* N_O substitutional defect near the amorphous SiO₂–amorphous InGaZnO₄ interface, model 2, 1.5 Å into the amorphous InGaZnO4 from interface 1: HSE (remark: one site in one model; shallow levels aren't counted) q(EF = E_VBM), a-InGaZnO₄ 3 e, equilibrium defect charge in the n-type limit, EF = EC of amorphous InGaZnO₄ 0.00 e
* ZrO₂ with vanadium on 12.5% of its cation sites and charge-compensating vacancies on 3.12% of its cation sites, in the polar orthorhombic Pca2_1 phase, stress-free, one quasi-random Zr27V4O64 cell, uniform polarization reversal through the tetragonal structure: HSE06 on r²SCAN+rVV10 geometries (remark: the tetragonal structure is distorted) theoretical band gap (at the transition state) 3.09 eV
* TiN(111) with a monolayer of O occupying the next N sites and an H:O ratio of 1:3 in that layer, versus amorphous SiO₂ with 4.1 OH per nm², initial uptake of bis(cyclopentadienyl)dihydridomolybdenum with no inhibitor, precursor at 10 Pa: transition-state theory on r²SCAN+rVV10 (no better than guessing on published processes) (remark: this method missed its lab check on sticking probabilities; first steps on ideal surfaces, not a film's selectivity; one patch of a glass that a learned potential made; the slab has a lower form; this approach missed its lab check on selectivity; uptake on SiO2 may be too high; uptake on oxidised TiN is rough) log₁₀(r(oxidised TiN)/r(SiO₂)), T = 350 °C -1.3
* GeCl₄ adsorbed on a bare anatase TiO₂(101) slab, coverage 0.86 per nm², reacted: split into GeCl3 (on O and Ti) and Cl (on Ti), 1 Ge-Cl bond opened: RPBE-D3//r²SCAN+rVV10 (remark: not checked against measurements; other products may be lower) E_ads for reactive adsorption from the gas phase (negative if exothermic) -0.80 eV